| Crystal | Symmetry | Case | Method | Remark | WF [eV] |
|---|---|---|---|---|---|
| hafnium indium carbide (Hf2InC) | R3m | (11-20)-oriented surface, film thickness 6.6 Å | r2SCAN+SOC | - | 3.51 |
| Ga2RuSc4Zn | R-3m | (10-10)-oriented surface, film thickness 6.7 Å | PBEsol | - | 3.58 |
| Fe6NiPt5 | Immm | (001)-oriented surface, film thickness 5.6 Å | PBEsol | - | 5.10 |
| BaGeNi | - | (001) thin film, about 8 Å thick, orientation given in the ordered crystal's axes, with silicon in place of the outermost germanium | HSE06 | - | 4.00 |
| Co2PdNi4 | R-3m | (11-20) surface, 3.8 Å film | r2SCAN+rVV10 | - | 4.45 |
| Sb5Sc4Ti | - | (001) thin film, ~14 Å thick ({100} of the parent cubic lattice) | LDA | - | 4.41 |
| BaSr4Ca | P4/mmm | (110) surface, 6.7 Å film | HSE06 | doubtful: the cells may differ in a second way, such as a distortion that only some of them made, so their differences needn't come from the stated change | 2.48 |
| Fe2Ir | Cmcm | (001) surface, 10.1 Å film | r2SCAN | not the ground state; doubtful | 4.97 |
| Co3NiRu2 | P3m1 | (11-20)-oriented surface, film thickness 7.8 Å | HSE06 | doubtful | 4.27 |
| Ta5S8 | - | Nb substituting for Ta (site 1 of 3) in a sheet, 1 in 10 | vdW-DF-cx | - | 5.94 |
| Rh3V | Pm-3m | (111)-oriented surface, film thickness 4.3 Å | MVS | - | 4.90 |
| LaPd2Sb2 | P4/nmm | (100)-oriented surface, film thickness 4.6 Å | PBEsol | - | 4.29 |